Crystal; Space group; System; Theory; Remark; Result
Al2In4P3As3; P3m1, #156; at the lattice parameters of In4Ga2P3As3; GAM; -; calculated band-gap energy 0.42 eV
Sn5C3Ge2; P3m1; -; PET-MAD-S 1.6 (machine-learned potential); -; E_f 0.68 eV atom⁻¹
Sc4N; Cmce, #64; -; WC; -; DOS near EF (about ±0.2 eV) 1.878 states/eV per atom
ZnMgSSe; Pm, #6; -; LDA; -; average volume per atom 21.7 A^3/atom
GaLiSe2; P-4m2, #115; -; r2SCAN+D4; doubtful; hole eff. mass (directional harmonic avg.) 0.519 m0
CdHg3Zn4Se8; P3m1; -; Stillinger-Weber (force field); without LO-TO splitting; ω_max(Γ) 321 1/cm
In4Te3; Pnnm, #58; biaxially strained by -4.5% in the (100) plane, cell otherwise fixed; PBEsol; -; "strain energy 38.42 meV per atom; average in-plane normal stress (+ tensile, − compressive) -4.919 GPa"
In2Ta5C3; R-3m, #166; -; PET-OMAD-S (machine-learned potential); -; E_f -0.51 eV atom⁻¹
Ni4Pt3Co2Mn3; P2/m, #10; applied [100]–[010] shear of +3.38%; PBEsol; -; "⟨dNN⟩ 2.519 angstrom; shortest bond length from Pt to its first coordination sphere 2.523 angstrom; maximum distance from Pt to its first-shell neighbors 2.663 angstrom"
Pb3Be3S2Se4; Cm; +1.5% uniaxial strain along [010], other dimensions held; PET-OMAD-S (machine-learned potential); -; "strain energy 1.083 meV per atom; σ (uniaxial, tension positive) 0.956 GPa"
BeCuGaSe3; Cc; +1% biaxial strain in the (001) plane; HSE06; -; "calculated smallest direct gap 2.057 eV; strain energy 1.837 meV per atom; average in-plane normal stress (+ tensile, − compressive) 1.483 GPa"
SnIn2GeP4; Fmm2; -1.5% biaxial strain in the (001) plane; r2SCAN; -; average volume per atom 23.9 A^3/atom
antiperovskite Ba3SnO; Pm-3m; +3% biaxial strain in the (001) plane; WC; -; "strain energy 14.61 meV per atom; average in-plane normal stress (+ tensile, − compressive) 2.373 GPa"
HgGdAsO; P4/nmm, #129; -; PBEsol; -; E_f -1.63 eV atom⁻¹
InFeLa3; Pm-3m, #221; -; PBEsol; -; average volume per atom 27.8 A^3/atom
LaZn2GeP; Cmcm; -; r2SCAN; -; E_f -0.68 eV atom⁻¹